[HSE06+BSE] lithium peroxide (P42/mnm, #136), -3% biaxial strain in the (001) plane: lowest direct exciton binding energy = 3.831 eV, optical gap (lowest bright exciton) = 4.949 eV